Compound & System & Theory & Remark & ΔE, separated reactants → adsorbed products [eV] \\
\hline
bare CoSi2(111), ending in a Si-Co-Si trilayer & reaction RuO4 → RuO3* + O* (with further changes of bonds), 1.10 nm² cell & RPBE//r2SCAN+rVV10 & not checked against measurements; other bonds change too & -5.28 \\
clean Cu(111) surface & reaction [C4H7O2]* + Hf(NMe2)4 → NMe2* + [C4H7O2]Hf(NMe2)3* (Hf(NMe2)4 = tetrakis(dimethylamido)hafnium) at a full inhibitor layer of butanoic acid (bound by nPrCOOH → C4H7O2* + ½ H2; 6.1 per nm²), less one molecule per cell,, 1.48 nm² cell & rev-vdW-DF2//r2SCAN+rVV10 & not checked against measurements; a product has no bond to the surface, and might desorb & -0.53 \\